Calculated properties

Formula & Case & Functional & Remark & Result \\
\hline
ZrSi$_2$(010)/Si(001) interface with C substituted for Si & 1.69 × 10¹⁴ atoms per square centimeter & DFT-r2SCAN & another sort of site lies lower; the contact is strongly strained; a lone dopant may differ; an idealized interface; this method failed its lab check & ΔE$_{seg}$ (bulk Si → interface) -0.25 eV; segregation energy from bulk ZrSi$_2$ -1.37 eV; transfer energy from bulk Si to bulk ZrSi$_2$ 1.12 eV \\
crystalline Ir$_3$Ta deposited on a-ZrO$_2$, interfacial oxygen 4.5 nm⁻² & - & DFT-r2SCAN & a learned potential made the glass & metal work function after separation from the dielectric 5.629 eV; work of separation W$_{sep}$ without relaxation 3.149 J/m^2 \\
tetragonal Ca$_4$As$_2$O (001)/cubic ZnS (110) interface & - & r2SCAN+rVV10 & - & W$_{sep}$ 0.67 J/m^2; minimum distance across the interface d$_{min}$ 2.38 Å; dipole-induced potential shift at the interface -1.55 eV \\
largely disordered TiTl deposited on a-HfO$_2$, interfacial oxygen 4.5 nm⁻² & - & r2SCAN with HSE06 band edges & a learned potential made the glass; doubtful & hole injection barrier 4.154 eV \\
largely disordered Tl$_3$Nb deposited on a-Al$_2$O$_3$ & - & r2SCAN with HSE06 band edges & a learned potential made the glass; doubtful & hole injection barrier 4.415 eV \\
Mn$_3$Pt deposited on a-Al$_2$O$_3$ & - & DFT-r2SCAN & a learned potential made the glass; this method failed a lab check: effective work function on HfO₂ & Φ$_m$,eff 4.444 eV \\
hexagonal Tm (10-10)/rock-salt LiH (100) interface & - & r2SCAN+rVV10 with HSE06 band edges & this method failed a lab check: a barrier's change between two metals on one substrate; 4f levels left out & electron injection barrier 0.97 eV; hole injection barrier 3.00 eV \\
monoclinic HfZrO$_4$ (001) [ferroelectric hafnia (100)]/cubic LiCl (100) interface & - & r2SCAN+rVV10 & - & W$_{sep}$ 1.15 J/m^2; minimum distance across the interface d$_{min}$ 1.86 Å; dipole-induced potential shift at the interface 0.97 eV \\